{"formula": "reaction Rh(CH2CHCCH2)(Cp)* → Rh(Cp)* + CH2CHCCH2* on Rh(211)", "xc": "r²SCAN+rVV10//rev-vdW-DF2", "remark": "this method puts whole depositions too far uphill; the slab's lower magnetic state isn't used", "reaction energy (each species adsorbed separately) [eV]": -0.21}
{"formula": "CH₃CH(C)NC(CH₃)NCH(CH)CH₃ on Co(0001)", "xc": "optB88-vdW//rev-vdW-DF2", "remark": "the same calculation in rev-vdW-DF2 missed its lab check", "formation energy (against CH4(g), NH3(g) and H2(g)) [eV]": 7.49}
{"formula": "amorphous In-Ga-Zn-O (In:Ga:Zn = 2:1:3)", "case": "O atom (bonded to 2 In and 2 Zn; 3.69 Å from the defect) at interstitial H (charge -1; as a hydroxyl; nearest metals Zn at 2.4 Å, Zn at 2.6 Å, In at 2.7 Å, In at 2.7 Å and Zn at 2.8 Å)", "xc": "LAK on r²SCAN geometries", "remark": "such values missed their lab check; a learned potential made the glass; it may ionize in a larger cell; metals trap two of the electrons, and in HSE06 such forms are almost never as stable as charge +1; includes a lasting rearrangement of the glass", "quadrupole coupling C_Q of ¹⁷O [MHz]": 3.17}
{"formula": "In₂O₃ in the amorphous phase", "case": "In atom (bonded to 5 O; 3.91 Å from the defect) at interstitial H (charge -1; as a hydroxyl; nearest metals In at 2.6 Å, In at 2.6 Å, In at 2.8 Å, In at 2.9 Å and In at 3.0 Å)", "xc": "DFT-r2SCAN", "remark": "such values missed their lab check, which had only other elements; a learned potential made the glass; it may ionize in a larger cell; metals trap two of the electrons, and in HSE06 such forms are almost never as stable as charge +1; includes a lasting rearrangement of the glass", "quadrupole coupling C_Q of ¹¹⁵In [MHz]": -217, "field-gradient asymmetry η": 0.18}